Computed values

According to r²SCAN, Sr2NiPdN in P4/mmm has a minimum Ni–N interatomic distance of 1.77 Å, a minimum Sr–N interatomic distance of 2.67 Å and a minimum Sr–Pd interatomic distance of 3.21 Å.

According to r2SCAN+rVV10, Tl2TeI2Cl4 in I4/m has a minimum Te–Cl interatomic distance of 2.55 Å, a minimum Te–I interatomic distance of 2.95 Å and a minimum Tl–Cl interatomic distance of 3.35 Å.

At the r²SCAN level, MoNiP2 in Pnma shows a minimum Ni–P interatomic distance of 2.24 Å and a minimum Mo–P interatomic distance of 2.46 Å.

According to r²SCAN, ErP3O9 in Cc has a minimum P–O interatomic distance of 1.48 Å and a minimum Er–O interatomic distance of 2.20 Å.

At the r²SCAN level, LiPd2Sn in Fm-3m shows a minimum Li–Pd interatomic distance of 2.73 Å and a minimum Pd–Sn interatomic distance of 2.73 Å.

According to r²SCAN, TaPt6Al in P4/mmm has a first-neighbor distance r(Pt–Pt) of 2.77 Å, a minimum Ta–Pt interatomic distance of 2.77 Å and a minimum Pt–Al interatomic distance of 2.79 Å.

According to r2SCAN+rVV10, C19H16F4O in P-1 has a minimum C–H interatomic distance of 1.08 Å, a first-neighbor distance r(C–C) of 1.21 Å, a minimum C–F interatomic distance of 1.33 Å and a minimum C–O interatomic distance of 1.33 Å.

According to r2SCAN+rVV10, RbSr2LaBr8 in P2/m has a minimum La–Br interatomic distance of 2.92 Å, a minimum Sr–Br interatomic distance of 2.99 Å and a minimum Rb–Br interatomic distance of 3.25 Å.

According to r²SCAN, double perovskite NaSm2IrO6 has a minimum Ir–O interatomic distance of 1.94 Å, a minimum Na–O interatomic distance of 2.23 Å and a minimum Sm–O interatomic distance of 2.29 Å.

According to r²SCAN, Ba2Mg15In2 in R-3m has a first-neighbor distance r(In–In) of 3.03 Å, a first-neighbor distance r(Mg–Mg) of 3.03 Å and a minimum Ba–In interatomic distance of 3.65 Å.

At the r²SCAN level, SrHf15O31 in P1 shows a minimum Hf–O interatomic distance of 1.95 Å and a minimum Sr–O interatomic distance of 2.26 Å.

According to r²SCAN, Sr5Tl3 in I4/mcm has a first-neighbor distance r(Tl–Tl) of 3.05 Å and a minimum Sr–Tl interatomic distance of 3.46 Å.

At the r²SCAN level, YbCoH4 in Cmcm shows a minimum Co–H interatomic distance of 1.60 Å and a minimum Yb–H interatomic distance of 2.26 Å.

According to r²SCAN, LaFe2GeC in Cmcm has a minimum Fe–C interatomic distance of 1.85 Å, a minimum Fe–Ge interatomic distance of 2.53 Å and a minimum La–C interatomic distance of 2.73 Å.

At the r²SCAN level, Ta4MoAs4 in I4/m shows a minimum Ta–As interatomic distance of 2.62 Å and a minimum Mo–As interatomic distance of 2.81 Å.

At the r²SCAN level, Sr2ScIr4Sn3 in P-4m2 shows a minimum Ir–Sn interatomic distance of 2.63 Å, a minimum Sc–Ir interatomic distance of 2.70 Å and a minimum Sr–Sn interatomic distance of 3.37 Å.

According to r²SCAN, Ag3Au7Zn2 in P2/m has a minimum Au–Zn interatomic distance of 2.50 Å, a minimum Ag–Au interatomic distance of 2.76 Å and a first-neighbor distance r(Ag–Ag) of 2.86 Å.

At the r²SCAN level, Na2RuF6 in P42/mnm shows a minimum Ru–F interatomic distance of 1.89 Å and a minimum Na–F interatomic distance of 2.23 Å.

At the r²SCAN level, BaTa2O6 in P4/mmm shows a minimum Ta–O interatomic distance of 1.90 Å and a minimum Ba–O interatomic distance of 2.79 Å.

According to r²SCAN, Cr2Co3Ir3 in P-6m2 has a minimum Co–Ir interatomic distance of 2.58 Å, a minimum Cr–Co interatomic distance of 2.59 Å and a minimum Cr–Ir interatomic distance of 2.60 Å.

According to r²SCAN, Ce3Sn in Pm-3m has a first-neighbor distance r(Ce–Ce) of 3.45 Å and a minimum Ce–Sn interatomic distance of 3.45 Å.

According to r²SCAN, Rb4Ge3B6O17 in Cc has a minimum B–O interatomic distance of 1.35 Å, a minimum Ge–O interatomic distance of 1.73 Å and a minimum Rb–O interatomic distance of 2.90 Å.

According to r2SCAN+U+rVV10, nickel hydrazinium sulfate (Ni(N2H5)2(SO4)2) in P-1 has a minimum N–H interatomic distance of 1.02 Å, a minimum S–O interatomic distance of 1.47 Å and a minimum Ni–O interatomic distance of 2.07 Å.

At the r²SCAN level, AmCd3P3 in P63/mmc shows a minimum Cd–P interatomic distance of 2.47 Å and a minimum Am–P interatomic distance of 2.92 Å.